Calculated properties

Calculations on N diffusion toward the bulk at the Rh(100) surface (the most weakly bound atom of an adsorbed layer of 10.4 N atoms/nm² (6 per cell), with the others left on the surface, from its most stable site up to 2.15 Å deep to that 2.15 to 4.3 Å deep) with rev-vdW-DF2 (remark: not checked against measurements; a whole plane shifted sideways, so it may depend on the slab's size; metastable, as a structure with one of the layer's atoms under the surface lies lower) yield a ZPE-uncorrected overall barrier of 0.81 eV, a ΔE_ZPE (transition state minus initial state) of -0.03 eV and a rate prefactor ν at 300 °C of 8.2e+12 s⁻¹.
Calculations on an indium-on-tin substitution neighboring a niobium-on-tin substitution in tetragonal rutile SnO2 (charge +1, spin 1/2, about Cs symmetry, nucleus: Sn with 6 O at 2.01 to 2.18 Å, 2.18 Å from the atom with the most spin) with HSE06 yield a spin-up minus spin-down electron count in the atom's Voronoi cell of -0.006 electrons, a spin-up minus spin-down s occupation in the atom's PAW sphere of -0.003 electrons, a spin-up minus spin-down p occupation in the atom's PAW sphere of -0.006 electrons, an atomic d spin population ρd (PAW sphere) of -0.003 electrons and an atomic f spin population ρf (PAW sphere) of 0.001 electrons.
Calculations on a free-standing (101) film of 6 cation layers cut from tetragonal (P42/nmc) Hf0.5Zr0.5O2 (indexed on a 3.6 × 3.6 × 5.2 Å cell, Hf and Zr in alternate planes, bare, doped with 1 Y for Hf and 1 interstitial H per 45 Å² cell, dopants in the outermost cation layer) with PBEsol on r2SCAN+rVV10 geometries (remark: not checked against measurements) yield a solution energy for uptake of bixbyite Y2O3 and H2O and release of monoclinic HfO2 of -1.821 eV per Y and a doping-induced shift of the dopant-side vacuum level relative to the far-side vacuum level of -1.29 eV.
With r2SCAN with a full core hole, we obtain for an O atom (of a hydroxyl; neighbours Zn at 1.92 Å (which has 4 O), Zn at 2.08 Å (5 O), Zn at 2.09 Å (4 O); H at 1.003 Å; 1.0 Å from the defect) at interstitial H (charge +1; as a hydroxyl; nearest metals Zn at 2.5 Å, Zn at 2.6 Å, Zn at 2.6 Å, Zn at 2.7 Å and Zn at 2.7 Å) in a-Ga-Zn-O (cation ratio Ga:Zn = 1:5) (1 eV broadening, energy scale calibrated to ZnO's measured peak) (remark: not checked against measurements; a learned potential made the glass; includes a lasting rearrangement of the glass) an O K-edge XANES peak height (absolute cross section, peak 1 of 4) of 0.77 Mb, an O K-edge XANES peak height (absolute cross section, 2nd of 4 peaks) of 1.52 Mb, an O K-edge XAS peak height (absolute cross section, 3rd of 4 peaks) of 0.55 Mb and a σ_peak (O K-edge, peak 4 of 4) of 0.52 Mb.
With HSE06+D3(BJ)//r2SCAN+rVV10, we obtain for a lone Fe adatom on an octahedrally coordinated (1T) SnS2 monolayer (remark: the same calculation in r2SCAN+rVV10 missed its lab check on metal adatoms) an adsorption energy relative to the free atom (negative = bound) of -2.837 eV.
Calculations on Ge on Al's site next to Ti on Al's site in wurtzite AlN in P63mc (charge -1, spin 1/2, about Cs symmetry, nucleus: Al with 4 N at 1.83 to 1.91 Å, 3.29 Å from the atom with the most spin, mean of 2 alike) with HSE06 yield a quadrupole coupling constant CQ(²⁷Al) of -5.75 MHz, an EFG asymmetry (Vxx − Vyy)/Vzz of 0.35, a spin-up minus spin-down electron count in the atom's Voronoi cell of 0.003 electrons, a spin-up minus spin-down s occupation in the atom's PAW sphere of 0.001 electrons and a spin-up minus spin-down p occupation in the atom's PAW sphere of 0.001 electrons.
Calculations on tantalum at an interstitial site in β-Si3N4 (net spin 1 μB at charge 0 and 0 μB at charge -1, in a metastable form at charge -1) with r²SCAN (remark: one charge is never the lowest (negative U); such values missed their lab check) yield a lattice relaxation energy in charge state 0, starting from the relaxed structure of charge state -1 of 0.47 eV, a Huang–Rhys S of the final charge state 0 after a vertical transition at the geometry of charge state -1 of 5.8, an effective harmonic phonon energy of the q = 0 potential energy curve in the 0/-1 configuration coordinate diagram of 63 meV, a lattice relaxation energy in charge state -1, starting from the relaxed structure of charge state 0 of 0.44 eV, a Huang–Rhys S of the final charge state -1 after a vertical transition at the geometry of charge state 0 of 5.5 and an effective harmonic phonon energy of the q = -1 potential energy curve in the 0/-1 configuration coordinate diagram of 59 meV.
With optB88-vdW on rev-vdW-DF2 geometries, we obtain for an ordered monolayer of the amine C10H6F17N (R-NH2 → RNH2*, R = 1H,1H,2H,2H-perfluorodecyl) on bare NiAl(110) (2.47 molecules per nm², 2 per cell) (remark: this kind of calculation missed its lab check; such changes were mostly too negative; noisy by about 0.05 eV) a Φ_coated − Φ_uncoated of -1.15 eV.
With rev-vdW-DF2, we obtain for the reaction TiF4(g) + N2H4(g) → TiN(s) + 1/2 N2(g) + 4 HF(g) (remark: this method missed its lab check, putting depositions too far uphill) a reaction energy from total electronic energies of 1.67 eV, a thermodynamic driving force as ΔG of reaction at 200 °C, each gas at 1 bar of -0.02 eV, a thermodynamic driving force as ΔG of reaction at 300 °C, each gas at 1 bar of -0.32 eV and a thermodynamic driving force as ΔG of reaction at 400 °C, each gas at 1 bar of -0.64 eV.
With r²SCAN, we obtain for the Al_Cu–Co_Cu defect pair in cubic Cu in Fm-3m (108-site supercell) (remark: this method missed its lab check on indium's pairs in Cu and Ag; a lower filling of the d orbitals may be missing) a binding energy (most stable structure identified, positive for attraction and negative for repulsion) of 0.036 eV.
With HSE06, we obtain for a lead-on-zinc substitution in zinc-blende ZnSe (net spin 0 μB at charge +2 and 1 μB at charge +1) (remark: such energies were too low in their lab check) a vertical emission energy for radiative electron capture at charge state +2 of 1.56 eV, a vertical electron photoionization energy of the defect in charge state +1 of 2.35 eV, a vertical emission energy for radiative hole capture at charge state +1 of 0.07 eV and an E_abs for hole photoemission to the valence band from q = +2 (vertical) of 0.86 eV.
With PBEsol on r2SCAN geometries, we obtain for Re on Ru's site in amorphous Ru72B28 (mean over sites) (remark: the same calculation in r2SCAN missed its lab check; a learned potential made the glass; sites were chosen for an easy hop of the host's atom) a vacancy-mechanism activation energy referenced to Ru self-diffusion, ΔEm − Eb with Eb positive for attraction of 0.11 eV.
Calculations on the metal with the most spin at an O vacancy holding one H (charge 0; with one electron trapped on metals) in a-In-Zn-O (cation ratio In:Zn = 5:1) with r²SCAN (remark: not checked against measurements; a learned potential made the glass; this method's Ga and In couplings were 30 to 70% too small in two measured radicals; the isotropic part lacks core polarization; such forms are almost never the stable ones; most sites may ionize in a larger cell; some sites ionize in HSE06; some sites have a separate and much higher structure than the next lower charge's) yield an A_iso for ¹¹⁵In (mean, 7 In sites) of 2807 MHz, a Fermi-contact term of the ¹¹⁵In hyperfine interaction (lowest value among 7 sites where that atom is In) of 1218 MHz, an isotropic hyperfine coupling constant (hfcc) of indium-115, maximum for the 7 sites in which that atom is indium of 4160 MHz and a 1σ spread of ¹¹⁵In A_iso over 7 sites where that metal is In of 1108 MHz.
Calculations on Al(acac)Cl adsorbed on Al/Ru-terminated RuAl(110) (acac: acetylacetonate) with rev-vdW-DF2 yield a minimum adsorbate–surface Al–Ru distance of 2.47 angstrom, a shortest Al(adsorbate)–Al(surface) bond length of 2.77 angstrom, a minimum adsorbate–surface C–Ru distance of 2.19 angstrom, a minimum adsorbate–surface H–Ru distance of 1.84 angstrom, a minimum adsorbate–surface C–Al distance of 2.51 angstrom and a minimum adsorbate–surface O–Al distance of 1.95 angstrom.
Calculations on polar orthorhombic ZrO2 with Sn substituting for 6.25% of the cations ((001) film at 0% biaxial strain, one quasi-random Zr30Sn2O64 cell, single domain, axis 1 the long one and 3 along the polarization as counted from fluorite) with r2SCAN+rVV10 (remark: not checked against measurements) yield a piezoelectric stress coefficient e33 of -2.06 C/m², a piezoelectric stress coefficient e31 of -2.45 C/m², a piezoelectric stress coefficient e32 of -2.18 C/m², a piezoelectric stress coefficient e15 of -0.36 C/m² and a piezoelectric stress coefficient e24 of 0.61 C/m².
Calculations on the Mn-doped Σ7 (0001) twist grain boundary of hcp Ru (0.75 solute atoms per nm²) with r²SCAN (remark: this method missed its lab check) yield a ΔE_seg of the lowest-energy segregation site vs. the most stable bulk Ru site (negative = favourable) of -0.33 eV.
Calculations on the reaction Ti-O + H2 → Ti-H + H-O of one molecule with one Ti-O bond in SrTiO3 in non-crystalline form (at one 1.8 Å bond picked as typical, with the attacked Ti bonded to 4 O, and the leaving O to 1 Ti and 4 Sr at angles of 83°, 86°, 106° and 120° to the bond, at the transition state) with r2SCAN+rVV10 (remark: a learned potential made the glass; other bonds change too; reducing the cations instead may be far more favourable; the attacked bond doesn't fully break) yield a Bader effective charge of the Ti being attacked of 2.17 e, a net atomic charge of the leaving O from Bader analysis of -1.29 e, a net Bader charge on the reacting molecule's attacking H of -0.50 e and a partial charge (Bader) on the transferred H of 0.39 e.
Calculations on a silver-on-antimony substitution in orthorhombic Sb2Se3 in Pnma (on the 4c site with 6 Se neighbours at a mean 2.95 Å) with r2SCAN+rVV10 yield a r_min(Ag–Se), charge state q = -2 of 2.65 angstrom and an Ag off-site displacement, q = -2 of 0.69 angstrom.
Calculations on an O atom (bonded to 1 In, 1 Ga and 1 Zn; 2.94 Å from the defect) at an O vacancy (charge +2; the missing O was bonded to 2 In and 1 Zn; nearest metals Zn at 1.9 Å, In at 1.9 Å, In at 2.3 Å, In at 3.1 Å and In at 3.2 Å) in a-InGaZnO (In:Ga:Zn = 4:1:1) with HSE06 on r2SCAN geometries (remark: such values missed their lab check; a learned potential made the glass) yield a ¹⁷O quadrupolar coupling constant C_Q of 6.13 MHz.
With r²SCAN, we obtain for an extra Ca atom in borosilicate glass with four B to 15 Si (charge +2, mean over cells' lowest sites) (remark: the glass is a bond-switching model) a Bader charge on the Ca atom of 1.73 e and a N↑ − N↓ of 0.0 Bohr magnetons.
With harmonic transition-state theory on optB88-vdW//rev-vdW-DF2, we obtain for the reaction Ni(CH2CHCH2)(Cp)* → Ni(cyclo[CCHCHCHCH])(CH2CHCH2)* + H* on Ni-terminated δ-Ni2Si(100) (axes b < a < c) precovered with 4.8 I per nm² (1.05 nm² cell) (remark: the same calculation in rev-vdW-DF2 missed its lab check on clean surfaces' barriers; the layer rearranges into a higher form than its reference, and a lower one may exist; may be too fast, as any rise to the separated fragments isn't counted) a 200 °C forward rate constant, log10(k/s⁻¹) of -6.4, a 300 °C forward rate constant, log10(k/s⁻¹) of -3.2, a 400 °C forward rate constant, log10(k/s⁻¹) of -1.0 and a log₁₀ of the reaction probability per gas-surface collision at 300 °C, without blocking by the layer of -12.1.
With r2SCAN+rVV10, we obtain for an unsupported 8-cation-layer Hf0.5Zr0.5O2 (201) slab cleaved from the antipolar Pbca phase (indexed on a 10.0 × 5.2 × 5.1 Å cell, Hf and Zr in alternate planes, with 3 H2O taken up on each face per 75 Å² cell) (remark: not checked against measurements; sensitive to the arrangement of H) an interplanar spacing of cation planes 1 and 2, indexed from the surface with the higher vacuum energy level of 1.678 angstrom, an interplanar spacing of cation planes 2 and 3, indexed from the surface with the higher vacuum energy level of 1.835 angstrom, an interplanar spacing of cation planes 3 and 4, indexed from the surface with the higher vacuum energy level of 1.768 angstrom, an interplanar spacing of cation planes 4 and 5, indexed from the surface with the higher vacuum energy level of 1.789 angstrom, an interplanar spacing of cation planes 5 and 6, indexed from the surface with the higher vacuum energy level of 1.769 angstrom and an interplanar spacing of cation planes 6 and 7, indexed from the surface with the higher vacuum energy level of 1.832 angstrom.
Calculations on an O atom (bonded to 2 In and 2 Zn; to 2 In and 3 Zn without the defect; 2.95 Å from the defect) at interstitial H (charge +1; as a hydroxyl; nearest metals Zn at 2.2 Å, In at 2.5 Å, In at 2.7 Å, Zn at 2.8 Å and Zn at 2.9 Å) in a-In-Zn-O (cation ratio In:Zn = 1:2) with r²SCAN (remark: such values missed their lab check; a learned potential made the glass) yield a ¹⁷O quadrupolar coupling constant C_Q of 3.16 MHz and an electric-field-gradient (EFG) asymmetry η of 0.89.
Calculations on a nitrogen-on-oxygen substitution neighboring zinc on the gallium site in monoclinic InGaZnO4 in P2/m (with its cations ordered, on the O site with 2 Ga + 2 Zn neighbours at a mean 2.03 Å, net spin 1 μB at charge -1 and 0 μB at charge -2) with r²SCAN (remark: the pair isn't bound at some charges) yield a generalised configuration coordinate offset ΔQ between the -1 and -2 charge states of 4.39 amu^½ Å and a ΔR_max between charge states -1 and -2 of 0.35 angstrom.